Calculated properties

C$_4$H$_6$Mn$_2$O$_6$ in P2$_1$/c, No. 14 by r2SCAN+U+rVV10 -> net magnetic moment 0.00 μB per atom
Mn2Fe4Ga2C in P4/mmm by DFT (r2SCAN) -> net magnetic moment 1.83 μB per atom
NaLi2TiF8 in P2/m by DFT (r2SCAN) -> net magnetic moment 0.08 μB per atom
Rb4AgCu3F12 in I4/mmm by DFT (r2SCAN) -> net magnetic moment 0.00 μB per atom
Ac$_5$Ru$_2$O$_{12}$ in C2/m, No. 12 by DFT (r2SCAN) -> net magnetic moment 0.00 μB per atom
RbNaReBr$_6$ in P$\bar{3}$1c, No. 163 by r2SCAN+rVV10 -> net magnetic moment 0.00 μB per atom
LiGdS$_2$ in I4$_1$/amd, No. 141 by DFT (r2SCAN) -> net magnetic moment 0.00 μB per atom
AuNb2TiN in P4/mmm by DFT (r2SCAN) -> net magnetic moment 0.00 μB per atom